Simulation summary

Q: What does BEEF-vdW give for Ru2CuAl3 in No. 6 (with the lattice vectors of Ag2CuAl3)?
A: The density of electronic states g(E) within roughly 0.2 eV on either side of the Fermi level is 0.841 states/eV per atom.

Q: What does LDA give for CaCu2Sn2 in No. 12 (-0.5% [001] uniaxial strain)?
A: The density of electronic states g(E) within roughly 0.2 eV on either side of the Fermi level is 0.366 states/eV per atom.

Q: What does HSE06 give for Ir2PtCu2Al3 in No. 35 (remark: doubtful: the k-mesh, or the interpolation on it, may be too coarse)?
A: The density of electronic states g(E) within roughly 0.2 eV on either side of the Fermi level is 0.276 states/eV per atom.

Task: estimate the r²SCAN result for IrPt in No. 129 (with the lattice vectors of FePt) (remark: doubtful: it relaxed to a cell whose proportions differ from the given one's by over 8%).
Answer: density of electronic states g(E) within roughly 0.2 eV on either side of the Fermi level 1.216 states/eV per atom and Fermi velocity averaged over the Fermi surface 3.807 10⁵ m/s

Q: What does HSE06 give for HfTiOS in P63mc?
A: The density of electronic states g(E) within roughly 0.2 eV on either side of the Fermi level is 0.314 states/eV per atom.

Task: estimate the PBEsol+D3 result for InSnSb in No. 216 (with the lattice vectors of AgSnSb).
Answer: density of electronic states g(E) within roughly 0.2 eV on either side of the Fermi level 0.566 states/eV per atom and Fermi velocity averaged over the Fermi surface 11.51 10⁵ m/s

Task: estimate the HSE06 result for SrInSn in P63mc (on the lattice of SrHgSn).
Answer: density of electronic states g(E) within roughly 0.2 eV on either side of the Fermi level 0.713 states/eV per atom

Task: estimate the PBEsol result for Pd2NiSi6 in P-3m1.
Answer: density of electronic states g(E) within roughly 0.2 eV on either side of the Fermi level 0.330 states/eV per atom

Task: estimate the PBEsol+SOC result for MoW3 in P2/m.
Answer: density of electronic states g(E) within roughly 0.2 eV on either side of the Fermi level 0.463 states/eV per atom and Fermi velocity averaged over the Fermi surface 7.256 10⁵ m/s

Task: estimate the WC result for Ru2PtAl3 in No. 65.
Answer: density of electronic states g(E) within roughly 0.2 eV on either side of the Fermi level 0.262 states/eV per atom

Task: estimate the r²SCAN+rVV10 result for Sr2OsRuFe2Si4 in C222 (remark: not the ground state).
Answer: density of electronic states g(E) within roughly 0.2 eV on either side of the Fermi level 0.399 states/eV per atom, spin polarisation in the vicinity of the Fermi level -25.24 % and largest atomic spin magnetic moment 2.345 Bohr magnetons

Q: What does HSE06 give for ScHf4Ti in No. 38 ((100) plane strained biaxially by +2.4%)?
A: The density of electronic states g(E) within roughly 0.2 eV on either side of the Fermi level is 0.514 states/eV per atom, the strain energy is 16.05 meV per atom and the average in-plane stress (σxx + σyy)/2 (tensile > 0) is 4.637 GPa.

Q: What does r²SCAN give for CaLaIr2 in No. 225?
A: The density of electronic states g(E) within roughly 0.2 eV on either side of the Fermi level is 0.517 states/eV per atom, the Fermi velocity averaged over the Fermi surface is 7.052 10⁵ m/s, the Drude plasma energy ħω_p averaged over directions is 6.059 eV and the bulk resistivity × MFP, directional mean is 10.58 10⁻¹⁶ Ω m².

Task: estimate the PBEsol result for Zn2Sb in No. 194.
Answer: density of electronic states g(E) within roughly 0.2 eV on either side of the Fermi level 0.348 states/eV per atom, Drude plasma energy ħω_p averaged over directions 7.968 eV, basal-plane Drude plasma energy ħω_p 7.117 eV, Drude plasma frequency for light polarized along c 9.442 eV, bulk resistivity × MFP, directional mean 9.301 10⁻¹⁶ Ω m² and in-plane ρλ product 11.57 10⁻¹⁶ Ω m²

Q: What does r²SCAN+SOC give for MgIrZn2 in No. 119?
A: The density of electronic states g(E) within roughly 0.2 eV on either side of the Fermi level is 0.350 states/eV per atom and the Fermi velocity averaged over the Fermi surface is 6.286 10⁵ m/s.

Task: estimate the PBEsol result for Hf2MoPt in No. 225.
Answer: density of electronic states g(E) within roughly 0.2 eV on either side of the Fermi level 0.342 states/eV per atom and Fermi velocity averaged over the Fermi surface 4.642 10⁵ m/s

Q: What does mBEEF give for HfZr3Ge2N2 in P3m1 (on the lattice of HfZr3Sn2N2) (remark: doubtful: the cell isn't fully relaxed)?
A: The density of electronic states g(E) within roughly 0.2 eV on either side of the Fermi level is 0.414 states/eV per atom.

Task: estimate the PBEsol result for ZnSc4C2S in No. 187.
Answer: density of electronic states g(E) within roughly 0.2 eV on either side of the Fermi level 0.780 states/eV per atom, G_Hill 31.14 GPa, aggregate Young's modulus Y (VRH) 82.89 GPa, elastic modulus C11 197.1 GPa, elastic modulus C12 64.23 GPa and elastic modulus C13 60.27 GPa

Q: What does TM give for Zr4GaN3 in No. 221?
A: The density of electronic states g(E) within roughly 0.2 eV on either side of the Fermi level is 0.369 states/eV per atom.

Task: estimate the PBEsol result for HfTi3Zn2 in P-3m1.
Answer: density of electronic states g(E) within roughly 0.2 eV on either side of the Fermi level 1.486 states/eV per atom, spin polarisation in the vicinity of the Fermi level -10.43 %, G_Hill 47.61 GPa, aggregate Young's modulus Y (VRH) 125.8 GPa, elastic modulus C11 184.1 GPa and elastic modulus C12 113.3 GPa

Task: estimate the HSE06 result for TaV3CN in No. 44.
Answer: density of electronic states g(E) within roughly 0.2 eV on either side of the Fermi level 0.511 states/eV per atom

Q: What does rSCAN give for full-Heusler FeCo2Ga ((001) plane strained biaxially by +0.8%)?
A: The density of electronic states g(E) within roughly 0.2 eV on either side of the Fermi level is 0.408 states/eV per atom, the Fermi velocity averaged over the Fermi surface is 4.809 10⁵ m/s, the spin polarisation in the vicinity of the Fermi level is -9.58 % and the largest atomic spin magnetic moment is 2.925 Bohr magnetons.

Q: What does PBEsol give for Ca3MgCu2 in No. 123 ((100) plane strained biaxially by -0.5%)?
A: The density of electronic states g(E) within roughly 0.2 eV on either side of the Fermi level is 0.821 states/eV per atom, the strain energy is 0.203 meV per atom and the average in-plane stress (σxx + σyy)/2 (tensile > 0) is -0.307 GPa.

Q: What does PBEsol+SOC give for Ag3Pd in I4/mmm?
A: The density of electronic states g(E) within roughly 0.2 eV on either side of the Fermi level is 0.296 states/eV per atom.

Task: estimate the MS1 result for SrTi2Pt2 in No. 139 (with the lattice vectors of SrZr2Pt2).
Answer: density of electronic states g(E) within roughly 0.2 eV on either side of the Fermi level 0.755 states/eV per atom

Task: estimate the TM result for AlSb in No. 194.
Answer: density of electronic states g(E) within roughly 0.2 eV on either side of the Fermi level 0.348 states/eV per atom and Fermi velocity averaged over the Fermi surface 7.978 10⁵ m/s

Task: estimate the GAM result for SrCuZnGa2 in No. 119.
Answer: density of electronic states g(E) within roughly 0.2 eV on either side of the Fermi level 0.492 states/eV per atom

Task: estimate the r²SCAN result for ordered Hf0.5Ti0.5Al in No. 123 ([001]–[110] shear strain: +1.5%).
Answer: density of electronic states g(E) within roughly 0.2 eV on either side of the Fermi level 0.718 states/eV per atom, Fermi velocity averaged over the Fermi surface 4.572 10⁵ m/s, strain energy 1.425 meV per atom and shear stress τ 1.750 GPa

Q: What does LDA give for half-Heusler MgNiSb?
A: The density of electronic states g(E) within roughly 0.2 eV on either side of the Fermi level is 0.461 states/eV per atom and the Fermi velocity averaged over the Fermi surface is 6.980 10⁵ m/s.

Task: estimate the r²SCAN result for CoPdNi4 in Cmmm (+1.5% biaxial strain in the (001) plane).
Answer: density of electronic states g(E) within roughly 0.2 eV on either side of the Fermi level 1.051 states/eV per atom, spin polarisation in the vicinity of the Fermi level -71.24 %, largest atomic spin magnetic moment 2.113 Bohr magnetons, strain energy 0.865 meV per atom and average in-plane stress (σxx + σyy)/2 (tensile > 0) 1.580 GPa

Q: What does r²SCAN+rVV10 give for 1T-SiTe2 ((0001) plane strained biaxially by -1.2%) (remark: doubtful)?
A: The density of electronic states g(E) within roughly 0.2 eV on either side of the Fermi level is 0.393 states/eV per atom and the Fermi velocity averaged over the Fermi surface is 5.664 10⁵ m/s.

Q: What does PBEsol+SOC give for Nb2IrCo3 in R-3m?
A: The density of electronic states g(E) within roughly 0.2 eV on either side of the Fermi level is 1.553 states/eV per atom.